## mercury zinc telluride HgZn2Te3 (space group Imm2, #44)
PET-OMAD-S (machine-learned potential) results
shear modulus (Hill average): 18.13 GPa
Young's modulus (Hill average): 48.04 GPa
Poisson's ratio (Hill average): 0.325
longitudinal speed of sound in a polycrystal: 3.256 km/s
transverse speed of sound in a polycrystal: 1.660 km/s
elastic Debye temperature: 178.1 K

## Hg2Zn6S7Se (space group P3m1)
Stillinger-Weber (force field) results
shear modulus (Hill average): 27.02 GPa
Young's modulus (Hill average): 73.17 GPa
elastic constant C11: 124.1 GPa
elastic constant C12: 64.13 GPa
elastic constant C13: 62.36 GPa
elastic constant C33: 126.4 GPa

## HoFe3B2 (space group P6/mmm)
MACE-MPA-0 (machine-learned potential) results
shear modulus (Hill average): 109.7 GPa
Young's modulus (Hill average): 276.1 GPa
elastic constant C11: 316.3 GPa
elastic constant C12: 107.9 GPa
elastic constant C13: 144.8 GPa
elastic constant C33: 286.0 GPa

## SrTl2Se2O8 (space group R-3m)
GGA-PBEsol results
shear modulus (Hill average): 6.62 GPa
Young's modulus (Hill average): 18.70 GPa
elastic constant C11: 47.66 GPa
elastic constant C12: 42.17 GPa
elastic constant C13: 23.25 GPa

## lead mercury selenide Pb3HgSe4 (space group P4/mmm, #123)
GFN1-xTB (tight binding) results
shear modulus (Hill average): 42.42 GPa
Young's modulus (Hill average): 109.6 GPa
elastic constant C11: 144.1 GPa
elastic constant C12: 109.7 GPa
elastic constant C13: 12.21 GPa
elastic constant C33: 231.0 GPa

## niobium nickel arsenide NbNiAs (space group P-62m, #189)
SevenNet-0 (machine-learned potential) results
shear modulus (Hill average): 46.22 GPa
Young's modulus (Hill average): 128.5 GPa
elastic constant C11: 238.6 GPa
elastic constant C12: 151.1 GPa
elastic constant C13: 178.2 GPa
elastic constant C33: 282.4 GPa

## manganese boride Mn2B3 (space group P63/mmc, #194)
PET-OMat-S (machine-learned potential) results
shear modulus (Hill average): 217.1 GPa
Young's modulus (Hill average): 520.9 GPa
elastic constant C11: 498.1 GPa
elastic constant C12: 142.9 GPa
elastic constant C13: 164.9 GPa
elastic constant C33: 692.9 GPa

## Hf3Si3N8 (space group C2)
PET-OMAD-S+D3(BJ) (machine-learned potential) results
shear modulus (Hill average): 77.65 GPa
Young's modulus (Hill average): 203.8 GPa
Poisson's ratio (Hill average): 0.312
longitudinal speed of sound in a polycrystal: 6.085 km/s
transverse speed of sound in a polycrystal: 3.180 km/s
elastic Debye temperature: 472.0 K

## Co-Pt-Fe compound Co2PtFe4 (space group I4mm, #107)
SevenNet-l3i5 (machine-learned potential) results
shear modulus (Hill average): 47.52 GPa
Young's modulus (Hill average): 134.6 GPa
Poisson's ratio (Hill average): 0.417
longitudinal speed of sound in a polycrystal: 5.671 km/s
transverse speed of sound in a polycrystal: 2.144 km/s
elastic Debye temperature: 313.7 K

## Fe-Pt-Pd-Ni compound Fe3PtPdNi7 (space group Pmmm, #47)
EAM (force field) results
shear modulus (Hill average): 53.49 GPa
Young's modulus (Hill average): 144.6 GPa
Poisson's ratio (Hill average): 0.351
longitudinal speed of sound in a polycrystal: 4.726 km/s
transverse speed of sound in a polycrystal: 2.263 km/s
elastic Debye temperature: 334.1 K

## Ag5Si (space group C2/m)
SevenNet-l3i5 (machine-learned potential) results
shear modulus (Hill average): 14.53 GPa
Young's modulus (Hill average): 41.30 GPa
Poisson's ratio (Hill average): 0.421
longitudinal speed of sound in a polycrystal: 3.454 km/s
transverse speed of sound in a polycrystal: 1.276 km/s
elastic Debye temperature: 165.8 K

## WFeCo6 (space group I4/mmm), on the lattice of WFeIr6
MACE-MPA-0 (machine-learned potential) results
shear modulus (Hill average): 52.74 GPa
Young's modulus (Hill average): 125.6 GPa
Poisson's ratio (Hill average): 0.191
longitudinal speed of sound in a polycrystal: 4.032 km/s
transverse speed of sound in a polycrystal: 2.492 km/s
elastic Debye temperature: 335.6 K

## Nb3Pd (space group Pm-3n)
SevenNet-0 (machine-learned potential) results
shear modulus (Hill average): 39.81 GPa
Young's modulus (Hill average): 111.8 GPa
elastic constant C11: 292.5 GPa
elastic constant C12: 144.9 GPa
elastic constant C44: 25.67 GPa
Poisson's ratio (Hill average): 0.404

## magnesium thallium cadmium fluoride MgTl2CdF6 (space group P4/mmm, #123)
PET-MAD-S 1.6 (machine-learned potential) results
shear modulus (Hill average): 27.99 GPa
Young's modulus (Hill average): 74.24 GPa
elastic constant C11: 126.2 GPa
elastic constant C12: 45.72 GPa
elastic constant C13: 44.30 GPa
elastic constant C33: 120.2 GPa

## EuLiTeF (space group P4/nmm)
GGA-PBEsol results
shear modulus (Hill average): 26.84 GPa
Young's modulus (Hill average): 66.93 GPa
elastic constant C11: 85.18 GPa
elastic constant C12: 20.76 GPa
elastic constant C13: 31.40 GPa
elastic constant C33: 60.70 GPa

## Fe-Pd-Ni compound Fe2PdNi9 (space group P4/mmm, #123)
MACE-MPA-0 (machine-learned potential) results
shear modulus (Hill average): 94.70 GPa
Young's modulus (Hill average): 245.9 GPa
elastic constant C11: 278.6 GPa
elastic constant C12: 163.5 GPa
elastic constant C13: 161.5 GPa
elastic constant C33: 298.4 GPa